Relaxed structures from a DFT study of interstitial O near the interface of amorphous HfO2 on amorphous In3GaZn2O8

They can include metastable forms and reference structures, such as a clean host or a free molecule. Learned potentials proposed many of the starting structures, and made any amorphous part.

A periodic cell (Ga20Hf80In60O321Zn40, charge -1, net moment 1 μB), relaxed in HSE06:
521
Lattice="11 11 0 -11 11 0 0 0 26.6804" pbc="T T T"
O 4.343 5.78 0.331
In 1.715 9.24 0.265
O 4.332 16.785 0.326
In 1.713 20.244 0.258
O -5.957 11.029 0.522
O 5.037 11.032 0.531
Ga 0.837 4.074 0.748
O -7.53 8.29 0.719
O 3.476 8.288 0.72
Ga 0.83 15.078 0.753
O -0.487 5.396 0.922
O -0.493 16.399 0.922
In -1.352 1.821 0.951
In -1.364 12.826 0.955
O 0.401 7.791 1.122
Zn -5.925 12.885 1.102
Zn 5.065 12.89 1.104
O 0.397 18.794 1.116
O -3.966 5.31 1.427
Zn -4.098 7.395 1.414
Zn 6.899 7.397 1.422
O -3.968 16.309 1.434
O -3.575 9.676 1.474
O 7.425 9.675 1.465
O -2.145 7.359 1.576
O -2.149 18.358 1.567
In -1.393 9.4 1.794
In -1.391 20.398 1.79
O 0.606 2.587 1.908
O 0.697 10.218 1.897
In -9.086 11.946 1.915
In 1.905 11.944 1.926
O 0.603 13.59 1.914
O 0.699 21.223 1.893
O 1.942 5.064 1.966
In -6.144 9.522 1.951
In 4.851 9.523 1.958
O 1.936 16.07 1.966
In 3.662 6.528 2.109
In 3.657 17.533 2.105
Zn -3.782 11.418 2.31
Zn 7.215 11.419 2.293
In -2.101 5.277 2.355
Ga 0.731 6.459 2.398
O -7.434 13.16 2.432
O 3.56 13.156 2.436
Zn -5.062 15.135 2.45
Zn 5.932 15.136 2.432
In -2.103 16.279 2.361
Ga 0.727 17.466 2.397
O -1.765 11.415 2.486
O 9.235 11.414 2.478
O -4.551 13.29 2.518
O 6.449 13.292 2.506
O -1.819 3.216 2.772
O -5.622 7.63 2.756
O 5.378 7.632 2.762
O -1.824 14.216 2.777
O -7.887 10.415 2.915
O 3.109 10.412 2.922
Zn 3.026 3.822 3.28
O 2.115 7.364 3.26
Zn 3.022 14.825 3.268
O 2.112 18.369 3.259
O 4.608 5.043 3.45
O 4.605 16.042 3.438
O -5.235 10.71 3.549
O 5.764 10.714 3.546
O -0.506 5.98 3.659
In 1.52 9.255 3.689
O -0.511 16.991 3.657
In 1.523 20.262 3.685
Zn -6.796 11.847 3.848
O -0.754 9.104 3.887
Zn 4.201 11.846 3.852
O -0.754 20.106 3.881
In 0.006 3.358 4.008
Zn 7.77 13.449 3.965
Zn -3.231 13.452 3.981
In 0.005 14.349 4.009
O -3.104 5.636 4.242
O -3.107 16.634 4.25
O 0.647 1.29 4.316
O 0.651 12.283 4.321
In -1.069 11.121 4.532
In 9.932 11.122 4.525
In -5.241 6.588 4.66
In 5.76 6.587 4.675
In -1.773 7.394 4.678
In -1.774 18.398 4.679
O 1.852 4.001 4.766
O 1.849 15.001 4.755
O -3.731 8.106 4.869
O 7.269 8.109 4.866
O -3.001 11.687 4.948
O 8 11.687 4.936
In -4.382 9.944 5.325
In 6.618 9.947 5.319
O -7.547 12.319 5.505
O 3.46 12.309 5.516
O -1.203 3.677 5.642
O -1.194 14.683 5.644
O 3.815 6.908 5.672
O -9.172 9.305 5.732
O 1.828 9.303 5.736
O -3.932 14.107 5.694
O 7.065 14.102 5.677
O 3.818 17.912 5.661
Ga -2.912 4.661 5.853
Ga -2.906 15.665 5.865
In 2.601 5.256 6.244
In 2.596 16.265 6.221
O -4.688 5.521 6.348
O -6.277 9.716 6.311
O 4.727 9.708 6.317
In -9.489 12.104 6.257
In 1.518 12.095 6.265
O -4.674 16.537 6.372
Ga -7.665 8.475 6.502
Ga 3.334 8.473 6.507
O -0.365 11.007 6.538
O 10.631 11.012 6.535
O -1.105 7.903 6.562
O -1.095 18.906 6.558
Ga -6.757 11.409 6.914
Ga 4.251 11.4 6.926
In 7.626 12.432 6.944
Zn -5.486 14.608 6.895
Zn 5.506 14.595 6.871
Zn 0.311 9.15 6.988
In -3.385 12.426 6.964
Zn 0.314 20.158 6.988
O -3.573 10.359 7.205
O 7.43 10.369 7.196
O -5.443 12.574 7.394
O 5.566 12.572 7.394
O 3.849 4.283 7.521
O -2.193 5.301 7.452
O 1.006 5.503 7.489
O 3.832 15.258 7.487
O -2.178 16.301 7.461
O 1.017 16.504 7.486
In -0.437 3.958 7.669
In -0.421 14.956 7.672
O 0.838 2.236 7.917
O -8.281 11.275 7.905
O 2.727 11.267 7.917
O 0.847 13.229 7.923
Ga -1.852 7.028 7.956
Ga -1.835 18.03 7.956
O -1.927 2.293 8.08
O -1.916 13.292 8.07
Zn -4.631 6.043 8.173
O 2.795 8.114 8.233
Zn -4.607 17.061 8.202
O 2.807 19.106 8.226
In -0.705 11.55 8.579
In 10.298 11.559 8.582
O -3.467 7.547 8.74
O -4.642 15.076 8.811
O 6.332 15.069 8.801
O -3.435 18.561 8.752
O 0.471 9.739 8.875
O 0.475 20.748 8.875
Zn 1.465 6.731 8.977
Zn 1.477 17.71 8.986
In -3.975 9.659 9.092
In 7.036 9.653 9.077
O -0.609 6.992 9.317
Zn -8.855 12.93 9.343
O -0.593 18.003 9.314
Zn -5.57 12.313 9.416
Zn 5.432 12.326 9.411
Zn 2.125 12.915 9.368
In -8.389 9.77 9.527
In 2.613 9.769 9.539
In 4.304 15.452 9.537
In 4.349 4.476 9.579
O -5.999 10.384 9.563
O 5.032 10.399 9.556
O 9.04 10.033 9.731
O -3.699 12.219 9.705
In -2.962 14.349 9.748
In -2.994 3.343 9.772
O -0.984 4.22 9.787
O -5.734 6.408 9.825
O -1.964 10.006 9.75
O 7.295 12.255 9.754
O -0.956 15.217 9.787
O 5.33 6.426 9.869
O 3.988 13.444 9.889
O -7 13.457 9.864
O 2.699 5.711 10.202
O 2.666 16.628 10.24
Ga -0.504 8.773 10.282
Ga -0.495 19.788 10.291
O -0.575 1.165 10.544
O -0.576 12.155 10.532
O 1.293 8.018 10.737
O -8.661 11.447 10.732
O 2.306 11.432 10.744
O 1.353 18.993 10.689
Ga -1.231 5.87 10.812
Ga -1.182 16.892 10.809
In -4.002 7.049 10.98
In 7.076 7.094 11.049
O 1.655 2.981 11.125
In 3.781 18.155 11.137
O -3.028 5.239 11.15
In 3.844 7.191 11.171
O -4.379 9.066 11.151
O 6.673 9.112 11.152
O 1.656 13.941 11.18
O -2.968 16.27 11.175
In 8.516 11.538 11.263
In -2.49 11.559 11.258
O -1.859 7.626 11.363
O -1.787 18.668 11.399
In -0.387 3.006 11.546
O -7.438 9.127 11.532
O 3.598 9.161 11.502
Ga -5.858 10.132 11.532
Ga 5.18 10.142 11.53
In -0.384 13.99 11.574
O -2.482 2.692 11.803
O -2.489 13.687 11.753
Zn 0.759 11.334 11.868
Zn -10.199 11.389 11.865
In -7.426 12.949 11.902
In 3.554 12.911 11.926
O 4.092 4.116 12.013
In 2.042 4.837 11.999
O -0.208 9.646 12.136
O 4.036 15.057 12.12
In 2.032 15.767 12.1
O -0.125 20.675 12.063
O -0.167 5.143 12.193
O -5.574 11.889 12.2
O 5.441 11.895 12.231
O -0.12 16.142 12.169
O -5.563 6.732 12.551
O 5.482 6.763 12.57
In 1.265 8.216 12.826
In 1.381 19.3 12.767
Zn -3.014 4.198 12.922
Zn -2.954 15.192 12.901
O -2.942 10.705 13.038
O 2.713 6.632 13.104
In -1.859 8.757 13.131
O 8.16 10.7 13.087
O 2.668 17.589 13.144
O -0.133 1.542 13.19
O -0.173 12.487 13.161
Ga 4.986 5.104 13.251
Ga 4.938 16.102 13.298
In -1.704 19.783 13.255
O -8.385 12.065 13.545
O -5.841 9.876 13.648
O 2.628 11.967 13.556
O 5.245 9.865 13.669
O 1.492 4.05 13.832
O 6.318 15.039 13.822
O -4.618 15.066 13.78
O -0.19 18.33 13.775
O -0.314 7.346 13.891
Zn -5.174 8.071 13.961
Zn 5.933 8.068 14.007
O 1.283 14.884 13.956
O -3.212 18.726 14.106
O -3.315 7.923 14.207
Hf -4.645 11.404 14.207
Hf 6.38 11.464 14.207
Zn 3.393 10.317 14.307
Zn -7.637 10.418 14.348
Hf -0.061 5.364 14.438
O -1.815 15.552 14.426
Hf -0.007 16.482 14.393
O -2.082 4.915 14.451
Zn 9.786 11.502 14.49
Hf 1.239 2.22 14.642
O 2.218 8.739 14.661
O -8.792 8.803 14.672
Zn -1.227 11.724 14.706
Hf 1.201 12.978 14.689
O 4.331 5.294 14.99
O 4.31 16.338 15.042
O -0.464 20.67 15.036
O -5.803 12.915 15.087
O 5.199 12.915 15.137
Hf 3.135 6.972 15.339
O 8.103 11.764 15.328
O -0.355 3.303 15.362
O 0.497 10.937 15.4
O -2.939 11.43 15.412
Hf 3.116 18.031 15.393
Zn -2.726 6.681 15.487
Zn -2.701 17.689 15.585
O 0.449 0.556 15.716
O -6.119 7.994 15.672
O 4.889 7.977 15.666
O -0.545 13.433 15.658
O 1.489 5.887 15.841
Hf -5.181 14.878 15.759
Hf 5.774 14.914 15.804
O 1.495 16.887 15.836
O -5.19 10.749 16.159
O 5.972 10.762 16.18
O 2.459 13.316 16.245
O -8.51 13.47 16.226
O -1.003 5.975 16.343
O 3.164 10.674 16.269
O -8.005 10.758 16.266
O -0.986 16.921 16.255
O -4.041 5.438 16.433
O -3.516 13.794 16.382
Hf -1.744 14.843 16.45
O -4.051 16.43 16.388
Hf -1.86 4.011 16.507
O 7.411 13.882 16.495
Hf 1.121 20.825 16.518
Hf 1.389 9.719 16.677
Hf -6.706 12.195 16.829
Hf 4.334 12.185 16.865
O -3.366 7.918 17.089
O 7.623 7.918 17.072
Hf -5.179 8.941 17.194
Hf 5.807 8.929 17.205
O 2.5 7.826 17.273
Hf -3.221 11.923 17.33
Hf 7.775 11.95 17.278
O -6.3 14.387 17.349
O 2.501 18.767 17.31
O -0.183 8.311 17.39
O 4.586 14.411 17.36
O -0.219 19.259 17.44
O 0.149 15.098 17.605
O 0.122 4.147 17.705
Hf 0.639 6.417 17.652
O -1.533 10.689 17.678
O 9.423 10.678 17.66
Hf 0.656 17.412 17.659
Hf 1.994 3.337 17.928
Hf 2.037 14.307 17.909
O -1.691 2.118 18.13
O -1.744 13.084 18.235
O -2.37 15.646 18.228
O -2.391 4.704 18.32
Hf -1.956 8.807 18.333
O -5.071 12.259 18.312
O 5.941 12.279 18.324
Hf -3.955 6.073 18.377
O -5.709 7.403 18.426
O 5.3 7.388 18.436
O -9.787 10.642 18.435
Hf -3.931 17.005 18.351
Hf -1.984 19.795 18.353
O -6.523 9.902 18.505
O 4.487 9.906 18.522
O -3.784 10.032 18.512
O 7.199 10.003 18.544
O 1.306 10.677 18.47
O 2.198 5.195 18.734
O -7.648 12.892 18.659
O 3.366 12.867 18.687
O 2.18 16.164 18.742
O 0.912 2.112 19.134
O 0.912 13.137 19.138
Hf -0.521 0.56 19.189
Hf -0.502 11.564 19.223
Hf -7.445 8.152 19.319
O 5.946 15.831 19.338
Hf 3.616 8.149 19.39
Hf -5.769 13.984 19.43
Hf 5.234 14.007 19.446
Hf -0.939 14.678 19.438
O -5.021 15.802 19.356
Hf -0.954 3.686 19.458
O -0.313 5.915 19.547
O -2.666 7.22 19.528
O -0.321 16.857 19.519
O -2.664 18.171 19.503
O 1.463 18.707 19.748
O 1.511 7.735 19.769
O -0.97 9.492 19.993
Hf -5.113 10.7 20.024
Hf 5.897 10.698 20.032
Hf -8.526 11.667 20.049
O -1.023 20.494 20.011
Hf 2.502 11.677 20.101
O -4.185 13.421 20.504
O 6.831 13.473 20.505
Hf 1.529 5.792 20.644
Hf 1.522 16.78 20.643
O -1.18 1.938 20.67
O 3.628 6.576 20.672
O -8.303 9.703 20.701
O -6.504 12.037 20.706
O 4.521 12.047 20.736
O -1.165 12.935 20.698
O -2.28 15.486 20.747
O 3.607 17.599 20.653
O -2.254 4.509 20.797
O 2.721 9.719 20.754
O 5.072 9.035 20.908
O -5.929 9.053 20.903
O 0.502 3.985 21.028
O -10.376 11.182 20.981
O 0.642 11.19 21.006
Hf -1.699 6.366 21.15
O -6.709 14.685 21.148
O 0.483 14.988 21.053
Hf -1.706 17.335 21.142
Hf 0.707 9.083 21.199
O 4.291 14.694 21.151
Hf 0.688 20.075 21.172
O -3.677 10.647 21.376
O 7.306 10.658 21.403
O -8.707 12.904 21.7
O 2.301 12.927 21.728
O 0.107 6.994 21.911
O 0.095 17.978 21.891
Hf -3.533 14.478 21.984
Hf 7.468 14.506 22.006
Hf 0.314 2.134 22.052
O -2.96 7.627 22.119
Hf 0.317 13.147 22.075
O -2.966 18.611 22.097
Hf 4.391 5.484 22.225
Hf 4.385 16.51 22.209
O -4.597 5.231 22.391
O -4.593 16.207 22.391
O 2.258 5.641 22.544
O 2.259 16.643 22.54
Hf -7.102 9.136 22.563
Hf 3.907 9.142 22.598
Hf -6.86 13.138 22.634
Hf -2.799 9.542 22.669
Hf 8.21 9.524 22.656
Hf 4.15 13.158 22.656
O 1.968 8.569 22.833
O -0.782 9.418 22.802
O 1.952 19.569 22.804
O -0.777 20.402 22.797
O -2.151 5.388 23.113
O -6.794 11.027 23.108
O 4.201 11.039 23.126
O -2.146 16.375 23.087
O -2.113 2.621 23.27
O -6.212 7.38 23.269
O 4.804 7.374 23.278
O -4.818 13.354 23.255
O 6.188 13.365 23.267
O -2.122 13.624 23.273
O 4.032 4.043 23.635
O 4.04 15.065 23.632
O 0.592 0.678 23.709
O 0.602 11.68 23.727
O 0.419 3.242 23.799
Hf -3.739 6.604 23.811
Hf 1.347 6.873 23.826
O 0.414 14.247 23.819
Hf -3.741 17.59 23.798
Hf 1.345 17.88 23.817
O 8.617 10.914 24.246
O -3.728 8.665 24.273
O 7.286 8.651 24.263
O -2.385 10.927 24.255
Hf -1.275 4.209 24.538
O -7.802 12.815 24.543
Hf -1.287 15.218 24.544
O 3.212 12.837 24.567
Hf -0.49 10.257 24.691
Hf -3.472 12.712 24.673
Hf 7.54 12.705 24.67
Hf -0.487 21.252 24.68
O -7.265 9.207 24.844
O -0.069 5.914 24.914
O 3.753 9.209 24.852
O -4.866 11.201 24.939
O 6.138 11.201 24.946
O -0.069 16.918 24.906
O -5.247 5.816 25.007
O 5.754 5.802 25.004
O 2.805 17.32 25.047
O 2.812 6.314 25.051
Hf 1.171 1.907 25.243
O 0.586 8.514 25.244
O 0.59 19.513 25.237
Hf -6.874 11.117 25.251
Hf 4.129 11.125 25.264
Hf 1.168 12.912 25.26
O -2.958 3.515 25.476
O -2.602 6.285 25.508
O -2.963 14.515 25.484
O -2.592 17.26 25.488
Hf 3.856 4.347 25.6
Hf -6.516 7.406 25.587
Hf 4.493 7.399 25.59
Hf 3.85 15.351 25.598
Hf -3.705 9.907 26.08
Hf 7.303 9.898 26.07
O -0.147 0.579 26.182
O -0.4 3.13 26.203
O -1.7 9.163 26.223
O -0.153 11.585 26.195
O -0.408 14.133 26.212
O -1.697 20.157 26.216
O 2.167 3.516 26.268
Zn -4.233 4.699 26.3
O 2.161 14.524 26.276
Zn -4.235 15.697 26.309
Hf -0.976 7.116 26.365
O -5.73 14.191 26.398
O 5.266 14.206 26.41
Hf -0.976 18.114 26.36
O -8.62 11.298 26.5
O 2.376 11.295 26.504
O -4.965 8.319 26.563
O 6.048 8.309 26.554
O -3.051 11.975 26.631
O 7.961 11.971 26.624
